Computed values

a 5-atom Mg cluster on bare InP(110), lowest form found, unreacted with the surface by r2SCAN+rVV10 (remark: this method missed its lab check; a larger cell may hold a lower, longer shape; the flat form isn't level) -> energy per atom relative to the bulk metal 0.04 eV, binding energy per atom relative to free atoms (positive = bound) 1.78 eV, energy to split into supported clusters of 3 and 2 atoms 0.34 eV